First-principles data

diindium pentatelluride in I4/m
functional: GGA-PBE
shear modulus (Hill average): 11.30 GPa
Young's modulus (Hill average): 26.32 GPa
elastic constant C11: 28.96 GPa
elastic constant C12: -2.84 GPa
elastic constant C13: 6.67 GPa

MnMoPAs in P3m1
functional: MACE-MPA-0 (machine-learned potential)
remark: not the ground state
shear modulus (Hill average): 100.4 GPa
Young's modulus (Hill average): 248.7 GPa
elastic constant C11: 229.2 GPa
elastic constant C12: 93.11 GPa
elastic constant C13: 129.3 GPa
elastic constant C33: 289.9 GPa

KNbS3 in R3m
functional: LDA
shear modulus (Hill average): 21.75 GPa
Young's modulus (Hill average): 58.96 GPa
elastic constant C11: 113.5 GPa
elastic constant C12: 52.28 GPa
elastic constant C13: 47.90 GPa
elastic constant C33: 92.24 GPa

Co₂Ni₃Cu₃ in P4mm
functional: SevenNet-0 (machine-learned potential)
shear modulus (Hill average): 49.93 GPa
Young's modulus (Hill average): 137.0 GPa
elastic constant C11: 273.2 GPa
elastic constant C12: 120.3 GPa
elastic constant C13: 155.2 GPa
elastic constant C33: 199.0 GPa

Ba₂SrZr₃O₉ in Amm2
functional: SevenNet-l3i5 (machine-learned potential)
shear modulus (Hill average): 61.41 GPa
Young's modulus (Hill average): 161.5 GPa
Poisson's ratio (Hill average): 0.315
longitudinal speed of sound in a polycrystal: 6.329 km/s
transverse speed of sound in a polycrystal: 3.290 km/s
elastic Debye temperature: 442.3 K

MnCuAl4 in I422
functional: SevenNet-0 (machine-learned potential)
shear modulus (Hill average): 21.15 GPa
Young's modulus (Hill average): 58.52 GPa
elastic constant C11: 108.2 GPa
elastic constant C12: 81.41 GPa
elastic constant C13: 66.12 GPa
elastic constant C33: 111.3 GPa

MgCd₂ZnSe₄ in Pm
functional: MACE-MPA-0 (machine-learned potential)
shear modulus (Hill average): 16.38 GPa
Young's modulus (Hill average): 43.74 GPa

β-tin nitride in P6₃/m
functional: r²SCAN
shear modulus (Hill average): 38.36 GPa
Young's modulus (Hill average): 104.5 GPa
elastic constant C11: 165.4 GPa
elastic constant C12: 112.9 GPa
elastic constant C13: 77.95 GPa
experiment: Sn3N4 (γ, spinel, Fd-3m): shear modulus = 64 GPa (nanoindentation)

Li₂Ca₂SbAs in Pmm2
functional: PET-MAD-S 1.6 (machine-learned potential)
shear modulus (Hill average): 25.84 GPa
Young's modulus (Hill average): 63.83 GPa
Poisson's ratio (Hill average): 0.235
longitudinal speed of sound in a polycrystal: 4.665 km/s
transverse speed of sound in a polycrystal: 2.745 km/s
elastic Debye temperature: 316.4 K

BaAlGe in P-6m2
functional: PET-MAD-S 1.6 (machine-learned potential)
shear modulus (Hill average): 36.05 GPa
Young's modulus (Hill average): 87.45 GPa
elastic constant C11: 107.8 GPa
elastic constant C12: 28.65 GPa
elastic constant C13: 25.47 GPa
elastic constant C33: 85.36 GPa

GaAl2P3 in Imm2
functional: GGA-PBEsol
shear modulus (Hill average): 47.95 GPa
Young's modulus (Hill average): 121.4 GPa

ordered NbAs₀.₂₅P₀.₇₅ in C2
functional: PET-MAD-S 1.6 (machine-learned potential)
shear modulus (Hill average): 97.32 GPa
Young's modulus (Hill average): 244.6 GPa

ordered Si₀.₅Ge₀.₅ in Cm
functional: PET-OMat-S (machine-learned potential)
shear modulus (Hill average): 52.15 GPa
Young's modulus (Hill average): 125.9 GPa

ScCa₂TaO₆ in Pmm2
functional: MACE-MPA-0 (machine-learned potential)
shear modulus (Hill average): 48.53 GPa
Young's modulus (Hill average): 125.8 GPa
Poisson's ratio (Hill average): 0.296
longitudinal speed of sound in a polycrystal: 5.843 km/s
transverse speed of sound in a polycrystal: 3.146 km/s
elastic Debye temperature: 437.9 K

Au₂Pb in Fd-3m
functional: r²SCAN
remark: doubtful: the k-mesh, or the interpolation on it, may be too coarse
shear modulus (Hill average): 20.91 GPa
Young's modulus (Hill average): 58.48 GPa
elastic constant C11: 120.8 GPa
elastic constant C12: 83.62 GPa
elastic constant C44: 22.60 GPa

Ca2TiMnO6 in P4/mmm
functional: PET-OMat-S (machine-learned potential)
remark: not the ground state
shear modulus (Hill average): 99.24 GPa
Young's modulus (Hill average): 245.8 GPa
elastic constant C11: 298.7 GPa
elastic constant C12: 81.39 GPa
elastic constant C13: 83.36 GPa
elastic constant C33: 314.8 GPa